Calculated properties

BiAsO3 in No. 14 by r²SCAN → electron effective mass 0.80 m_e
Ga7AsN8 in No. 8, carriers: electrons by HSE06 with spin-orbit coupling where it matters, over all directions → electron effective mass 0.57 m_e
NaLi2In3Se3S3 in No. 8 by HSE06 with spin-orbit coupling where it matters, over all directions → electron effective mass 0.40 m_e
HgCd3As2Br2 in No. 51 by r2SCAN+rVV10 → electron effective mass 0.17 m_e
Ge2SeS in P21/m, carriers: electrons by HSE06 with spin-orbit coupling where it matters, over all directions → electron effective mass 0.14 m_e
Ba2SiP4 in No. 122 by HSE06 with spin-orbit coupling where it matters, over all directions → electron effective mass 0.78 m_e
KAg2SbS4 in I-42m by r2SCAN, without spin-orbit coupling, over all directions → electron effective mass 0.28 m_e
AgCl (silver chloride) in No. 129 by r2SCAN+rVV10, without spin-orbit coupling, over all directions → electron effective mass 0.28 m_e [lab value: AgCl (Fm-3m): electron mass = 0.41 m_e (polaron)]